Computed values

We ran PBE+D3 on Cd3Hg3S5Se in P3m1 (-3% biaxial strain in the (0001) plane) and found that its calculated band gap is 0.0 eV.
We ran r2SCAN meta-GGA on a 2D form of ordered W0.5Mo0.5O3 (strained +1.5% along both in-plane axes) (remark: doubtful) and found that its VBM depth below vacuum is 9.2 eV.
When GaLiCs2H4F2 in C2/m ([001] axis strained uniaxially by +2%) is calculated with DFT (PBEsol), the distance from H to its farthest first-shell neighbor is 1.725 Å and the mean lateral strain ε_lat is -0.150 %.
When CuP2SbSe6 in P-31c ((11-20) plane strained biaxially by -0.8%) is calculated with PBE0, the calculated band gap is 2.1 eV.
We ran MACE-MPA-0 (machine-learned potential) on CdZnS2 in P-4m2 (-4.5% uniaxial strain along [100]) and found that its lowest zone-center optical phonon frequency (negative if imaginary) is 64.07 cm⁻¹.
When ordered Ge0.25Si0.75O2 in P312 is calculated with r2SCAN meta-GGA, the electron band mass is 0.68 m0.
When LiScO2 in R-3m is calculated with LAK (remark: doubtful), the harmonic average of the effective mass of holes over crystal directions is 1.574 m0.
We ran DFT (PBE) on PtPdGe2 (platinum palladium germanide) in Pmn2_1 (uniaxial [100] strain of +2%, laterally clamped) and found that its mean NN distance is 2.519 Å, its min. Pd–1NN distance is 2.511 Å and its distance from Pd to its farthest first-shell neighbor is 3.055 Å.
When SnSi2C3 in Cm is calculated with PET-OMat-S (machine-learned potential), the volume per atom is 12 Å³/atom.
We ran DFT-LDA on In2Ga3Al3N8 in Pm (+1% biaxial strain in the (100) plane) and found that its electron band mass is 0.19 m0.
When ordered W0.75Mo0.25Ge0.5Si1.5 in C2/m is calculated with r2SCAN meta-GGA, the lattice parameter a is 8.534 Å, the unit-cell parameter b is 3.239 Å, the cell parameter along the c axis is 12.53 Å, the density is 9.623 g/cm3, the mean NN distance is 2.603 Å and the cell angle beta (conventional cell) is 106.8 degrees.
We ran DFT-LDA on barium monogermanide (BaGe) in P6_3/mmc (wurtzite-type initial configuration) and found that its formation energy from the elements is 0.2 eV atom⁻¹.